Calculated properties

Q: What does r²SCAN give for MoNiB2 (space group Pnma)?
A: The volume is 9 Å³ per atom.

Task: estimate the r²SCAN result for Ba₃FeWMoO₉ (space group P4mm).
Answer: density 7.32 g/cm³, energy above competing phases 68 meV/atom, cohesive energy 5.94 eV/atom and states at Fermi level 0.07 per eV per atom

Task: estimate the HSE06 result for NaBi₃Ge₂As₆O₂₄ (space group P3̄) (temperature: 300).
Answer: lattice thermal conductivity in its best direction at 300 K by the Boltzmann equation in HSE06 6.55 W/(m K), mean lattice thermal conductivity with one isotope of each element at 300 K by the Boltzmann equation in HSE06 4.76 W/(m K), share of the heat-carrying phonons' scattering that is by four-phonon collisions at 300 K by the Boltzmann equation in HSE06 8.3 %, free path beyond which half of the heat is carried at 300 K by the Boltzmann equation in HSE06 9.0 nm, lattice thermal conductivity along a at 300 K by the Boltzmann equation in HSE06 6.55 W/(m K) and lattice thermal conductivity along b at 300 K by the Boltzmann equation in HSE06 6.55 W/(m K)

Q: What does r²SCAN+rVV10 give for K₂CdZnP₂ (potassium cadmium zinc phosphide) (space group Pmm2)?
A: The density is 3.42 g/cm³, the energy above competing phases is 31 meV/atom and the cohesive energy is 2.49 eV/atom.